| Compound | Symmetry | Case | Functional | Remark | Result | observed |
|---|---|---|---|---|---|---|
| Sc2InAlN4 | No. 10 | - | MACE-MPA-0 (machine-learned potential) | - | volume per atom 11.0 Å³ per atom | - |
| Al2PAs | No. 160 | +1.5% (0001) biaxial strain | DFT-PBEsol | without LO-TO splitting | top zone-centre optical mode 412 1/cm | - |
| NbTiSi4 | No. 38 | - | DFT (LDA) | - | DOS near E_F (about ±0.2 eV) 0.419 states/eV per atom | - |
| MgCdAlGa3Se8 | No. 160 | - | MACE-MPA-0 (machine-learned potential) | without LO-TO splitting | top zone-centre optical mode 293 1/cm | - |
| Zr2TiO6 | No. 164 | - | DFT (r2SCAN) | - | harmonic average of the effective mass of holes over crystal directions 0.727 m₀ | - |
| h-BN | P63/mmc | +1.5% biaxial strain in the (0001) plane, other dimensions held | HSE06@PBE | - | calculated energy gap 4.67 eV | unstrained BN (hexagonal, P63/mmc): band gap = 6.4 eV (approximate) |
| Pt10Tl2AsP | Pmmm | -0.8% uniaxial strain along [100] | DFT-PBEsol | - | longest Pt bond length in the first coordination shell 2.951 Å; avg. transverse strain ε_T 0.331 % | - |
| HgMnS2 | No. 156 | - | MACE-MPA-0 (machine-learned potential) | not the ground state | K_0 47 GPa | - |
| HfTiSi2 | No. 166 | - | DFT-PBE | - | mass per unit volume 6.598 g/cc; mean distance to the closest neighbouring atom 2.585 Å; cell length a 3.779 Å; unit-cell parameter c 17.25 Å; average Si-site bond length (6 nearest neighbors) 2.614 Å | - |
| Sr2AlTaO6 | No. 123 | - | DFT-PBE | doubtful | harmonic average of the effective mass of holes over crystal directions 1.379 m₀ | - |
| Cu4BiAs3S4 | No. 6 | +0.8% (001) biaxial strain | DFT-PBEsol | doubtful: the average over energy may be far from the value at the Fermi level itself, and can even change the other way | DOS near E_F (about ±0.4 eV) 0.131 states/eV per atom | - |
| zinc-blende CdS | - | -2% strain applied along the [001] axis | PET-OMat-S (machine-learned potential) | - | E_strained − E_unstrained 0.864 meV per atom; tension-positive uniaxial stress -0.525 GPa | - |
| BaCdPF | No. 129 | - | DFT-PBE | doubtful | static k value 20.4 | - |
| ZrSi3O8 | No. 160 | external pressure of 1 GPa | DFT-PBE | - | cell length a 5.450 Å; unit-cell parameter c 28.05 Å; mass per unit volume 2.095 g/cc; mean distance to the closest neighbouring atom 1.644 Å; shortest bond length from Si to its first coordination sphere 1.604 Å; longest Si bond length in the first coordination shell 1.650 Å | - |
| monoclinic CoGe | No. 12 | - | PW91 | - | DOS near E_F (about ±0.2 eV) 0.547 states/eV per atom | - |
| PbSnO2 | No. 119 | - | DFT (LDA) | doubtful: it includes the strain energy of another functional's geometry | energy difference ΔE with respect to the Pmma ordered configuration -2.307 meV per atom | - |